HfZrN2 (P4/mmm), biaxially strained by -0.8% in the (001) plane
functional: MS2
density of states within about 0.4 eV of the Fermi energy: 0.292 states/eV per atom

YGaAlN3 (P21)
functional: rev-vdW-DF2
effective mass of electrons: 0.67 m_0